{"formula": "orthorhombic InKSe", "sg": "Cmcm", "xc": "DFT (LDA)", "remark": "without LO-TO splitting", "ω_max(Γ) [1/cm]": 201}